First-principles data

Formula	System	Theory	Remark	Energy relative to the wurtzite phase [meV per formula unit]
cubic zinc-blende GaN with 16.7% of the cations substituted by Zn and 16.7% by Sn	fully relaxed, single Ga32Zn8Sn8N48 SQS	PBEsol	not checked against measurements	-9.5